Computed values

Formula, Symmetry, System, Method, Remark, E_f [eV/atom]
Cr6CoRh intermetallic, Pm-3, 1/1 superlattice, MACE-MPA-0 (machine-learned potential), -, 0.07
palladium nickel germanide PdNiGe, P4/nmm, -, LDA, doubtful: it includes the strain energy of another functional's geometry, -0.50
Fe2CoNi4W, P4/mmm, 1 + 1 superlattice, LDA, doubtful: it includes the strain energy of another functional's geometry, -0.05
Ce2Se2BrCl, P-4m2, 1/1 superlattice, BEEF-vdW, doubtful: it includes the strain energy of another functional's geometry, -1.94
SrGa3Al intermetallic, I4mm, -, vdW-DF, doubtful: it includes the strain energy of another functional's geometry, -0.39
Hg2OTe, I-42d, -, optB86b-vdW, doubtful: it includes the strain energy of another functional's geometry, -0.14
Ir2Sn2SeS, Pc, 2 + 2 superlattice, GGA-PBEsol, -, -0.47
LaScPd2In2 intermetallic, P-3m1, -, PET-OMAD-S (machine-learned potential), -, -0.72
Ca4Pt4ZnCd intermetallic, Pmmm, 1/1 superlattice, r²SCAN, -, -0.91
TaRhAu intermetallic, I4mm, -, RPA@r2SCAN, -, -0.35
Sc3Zr intermetallic, P2_1/m, -, r²SCAN, -, -0.01
TaNbPt, Fmmm, -, SevenNet-0 (machine-learned potential), -, -0.45
LaNiCu2 intermetallic, R3m, -, r²SCAN, -, -0.20
Ta2Mo2CoIrRh2, Pmmm, 2/2 superlattice, r2SCAN+rVV10, -, -0.28
AgPO2, Pm, -, RPA@r2SCAN, -, -1.13
Ca2LaScCu2Se6, P-1, 2 + 2 superlattice, HSE, -, -1.67
yttrium carbide Y5C, R-3m, -, GGA-PBEsol, -, -0.14
La2Lu2SiGeO, P4/mmm, 2 + 2 superlattice, GGA-PBEsol, -, -1.43
Sc4SnGeS2, P2/c, 2/2 superlattice, GGA-PBEsol, -, -1.34
Ir2SiGeP2, Pm, 2/2 superlattice, r²SCAN, -, -0.59
CeCoSiH, P4/nmm, -, GGA-PBEsol, -, -0.73
Ni4CuAgPb2 intermetallic, P2_1/m, 2/2 superlattice, MACE-MPA-0 (machine-learned potential), doubtful, 0.18
molybdenum ruthenium platinum silicide Mo2RuPtSi2, P2_1/c, 2/2 superlattice, SOGGA, doubtful: it includes the strain energy of another functional's geometry, -0.54
KYbSe2, P63/mmc, -, SevenNet-0 (machine-learned potential), doubtful: it relaxed to a cell whose proportions differ from the given one's by over 8%, -1.32
LaYCo2Bi4 intermetallic, P4mm, 1/1 superlattice, r²SCAN, doubtful: it includes the strain energy of another functional's geometry, -0.43
Na2SrSeS, P-3m1, 2/2 superlattice, HSE, -, -1.59
Rh2CoAl3 intermetallic, Cmmm, -, GGA-PBEsol, -, -0.90
Rh3Co intermetallic, Pm-3m, -, MACE-MPA-0 (machine-learned potential), -, 0.05
molybdenum boride Mo2B3, Cmcm, -, GGA-PBEsol, -, -0.45
U2SOTe2, P2_1/m, 2/2 superlattice, SevenNet-l3i5 (machine-learned potential), -, -1.53
niobium tungsten sulfide NbWS4, R-3m, 1/1 superlattice, RPA@r2SCAN, -, -0.91
MgTaPt2 intermetallic, P4/mmm, -, r²SCAN, -, -0.80